tetragonal Ba₂PdO₂F₂ [I4/mmm], K replacing Ba (K_{Ba}), 1/10 substitution
functional: PBEsol+DMFT
largest screened d-shell local moment in the paramagnetic phase: 0.163 Bohr magnetons
maximum equal-time d-shell moment: 0.914 Bohr magnetons